Simulation summary

With DFT (r2SCAN), we obtain for Ti3SnO8 (space group Immm) an electron DOS mass m_de of 1.4 m_e, a N_c at 300 K of 4.3e+19 cm⁻³, an energy offset of the second conduction band from the first of 0.15 eV, an effective hole mass of 1.9 m_e, an effective hole mass for density of states calculations of 2.0 m_e and a N_v at 300 K of 7.1e+19 cm⁻³.

With DFT (r2SCAN), we obtain for Li2InAsS4 (space group Imma) an electron DOS mass m_de of 0.54 m_e, a N_c at 300 K of 1e+19 cm⁻³, an energy offset of the second conduction band from the first of 0.41 eV, an effective hole mass of 0.67 m_e, an effective hole mass for density of states calculations of 2.3 m_e and a N_v at 300 K of 9e+19 cm⁻³.

With r2SCAN+U, we obtain for cobalt pyrovanadate (space group C2/m) an electron DOS mass m_de of 7.6 m_e, a N_c at 300 K of 5.3e+20 cm⁻³, a splitting between the lowest CB and the next like-spin CB of 0.02 eV, an effective hole mass of 4.6 m_e, an effective hole mass for density of states calculations of 6.3 m_e and a N_v at 300 K of 4e+20 cm⁻³.

Calculations on calcium orthotellurate (space group R3) with DFT (r2SCAN) yield an electron DOS mass m_de of 0.58 m_e, a N_c at 300 K of 1.1e+19 cm⁻³, an energy offset of the second conduction band from the first of 2.36 eV, an effective hole mass of 5.1 m_e, an effective hole mass for density of states calculations of 10 m_e and a N_v at 300 K of 8e+20 cm⁻³.